Simulation summary

DFT-HSE06 run on ReCl6 in No. 148 finished: calculated bandgap = 0.49 eV
r2SCAN+U run on Rb2Pu2Br7 in No. 65 finished: m(Pu) = 5.26 μ_B
r2SCAN shifted to the HSE06 gap run on Zn3In2O6 in No. 11 finished: refractive index at 589 nm normal to the ab plane = 2.04, index of refraction along b at a wavelength of 589 nm = 2.09, na(589 nm) = 2.09
DFT-r2SCAN run on BaNi2Rh in No. 166 finished: imaginary part of the interband dielectric function at 3 eV = 11, imaginary part of the interband dielectric function at 5 eV = 4.7
DFT-r2SCAN run on Ti6Ir5Pd in No. 12 finished: Ti 3d PDOS at EF (states/eV/Ti atom) = 0.78, Ir 5d PDOS at EF (states/eV/Ir atom) = 0.24, Pd 4d PDOS at EF (states/eV/Pd atom) = 0.21
DFT-r2SCAN run on WFe2Pt in No. 119 finished: stiffness matrix element C11 = 284 GPa, stiffness matrix element C12 = 230 GPa, stiffness matrix element C13 = 182 GPa, stiffness matrix element C33 = 373 GPa, stiffness matrix element C44 = 105 GPa, stiffness matrix element C66 = 188 GPa
DFT-r2SCAN run on Ba8RhPt2Sb in No. 10 finished: n(Sb 5s) per atom summed over filled states = 1.9, occupied Sb 5s band center relative to the Fermi level = -8.65 eV, n(Sb 5p) per atom summed over filled states = 4.9, occupied Sb 5p band center relative to the Fermi level = -1.85 eV
DFT-r2SCAN run on NbRhPdAu in No. 119 finished: imaginary part of the interband dielectric function at 3 eV = 29, imaginary part of the interband dielectric function at 5 eV = 8.4
DFT-r2SCAN run on Pt2Ge in No. 62 finished: perceptual lightness L* = 80, CIELAB a* (+ red, − green) = -1, CIELAB yellow-blue coordinate b* = 3, CIELAB chroma C* = 4
r2SCAN+U run on Ra3CoO5 in No. 140 finished: n(Co 3d) per atom summed over filled states = 6.7, centroid of the occupied Co 3d PDOS (E_VBM = 0) = -5.79 eV, n(O 2p) per atom summed over filled states = 5.2, centroid of the occupied O 2p PDOS (E_VBM = 0) = -2.36 eV
DFT-r2SCAN run on Yb2FeC4 in No. 72 (remark: metallic, and in good metals electrons carry most of the heat) finished: K/μ = 1.85, longitudinal speed of sound = 4.66 km/s, transverse acoustic velocity = 2.61 km/s, average speed of sound = 2.91 km/s, θD = 369 K, theoretical minimum κL = 1.0 W/m-K
r2SCAN+rVV10 run on Bi3Te in No. 25 finished: free-carrier plasma frequency = 7.44 eV, RMS Fermi velocity = 10.3 ×10⁵ m/s, interconnect figure of merit ρλ = 9.91 ×10⁻¹⁶ Ω m², minimum plasma frequency = 6.92 eV, maximum plasma frequency = 8.16 eV, product of resistivity and electron mean free path along the most favourable axis = 8.68 ×10⁻¹⁶ Ω m²